Q: What does r²SCAN give for a neutral Mo interstitial in TiMoS2Se2 (space group No. 156) (24-site supercell, all Δμ = 0 relative to the elemental phases) (remark: doubtful: it includes the strain energy of another functional's geometry)?
A: The defect formation enthalpy ΔH_f is 0.22 eV.

Q: What does RPBE give for full-Heusler Ni2MnSn?
A: The density of states N(E) averaged over approximately E_F ± 0.2 eV is 0.603 states/eV per atom, the average band velocity magnitude at E_F is 4.723 10⁵ m/s, the degree of spin polarisation around E_F is -25.46 % and the largest atomic spin magnetic moment is 3.507 Bohr magnetons.

Q: What does GGA-PBE give for Ge incorporated on the P sublattice (next to 4 Si) in CuSi2P3 (space group No. 156) (on 1 of 12 sublattice sites)?
A: The substitution energy E_sub is -0.16 eV.

Q: What does rev-vdW-DF2 give for Bi substituting for Te in PtTe (space group R-3m) (1 in 14)?
A: The density of states N(E) averaged over approximately E_F ± 0.4 eV is 0.469 states/eV per atom.